Simulation summary

Pd2In3 [P-3m1, trigonal] was studied in DFT (r2SCAN), where its density of states N(E) averaged over approximately E_F ± 0.2 eV equals 0.282 states/eV per atom.

Within DFT (LDA), Ba2AsTaO6 [P4/mmm] is found to have a formation energy of -2.97 eV/atom.

ordered Ge1.5Si1.5N4 [P-6, hexagonal] (+1.2% (0001) biaxial strain) was studied in hybrid DFT (HSE06), where its calculated min. direct gap equals 4.489 eV.

Within DFT-PBE, ordered Mg0.25Zn0.75O [Pmm2, orthorhombic] (-1.5% (001) biaxial strain) is found to have an E_strain of 1.923 meV atom⁻¹ and an average in-plane normal stress (+ tensile, − compressive) of -1.607 GPa.

YSi2 [P6/mmm, hexagonal] was studied in DFT-PBE (remark: without LO-TO splitting), where its highest-frequency Γ mode without LO–TO splitting equals 396 cm^-1.

In the lab, OsSe2 (Pa-3) shows a = 5.93 Å (C2 (pyrite type)). Within DFT-PBEsol, pyrite-type OsSe2 is found to have a length of lattice vector a of 5.943 Å, a crystal density of 11.02 g/cm^3, a mean nearest-neighbour (NN) spacing of 2.469 Å, a minimum first-shell coordination distance d_min of Os of 2.469 Å and a maximum first-shell bond length around osmium of 2.469 Å.

Within PBE0@PBE, CdSn2O5 [Cmcm, orthorhombic] (lattice fixed to that of ZnSn2O5) is found to have a calculated bandgap energy of 2.90 eV.

Within GFN1-xTB (tight binding), ordered Sn0.125Ge0.125Si0.75 [P-42m, tetragonal] (at a pressure of 6 GPa) is found to have a volume per atom of 21.9 Å^3/atom.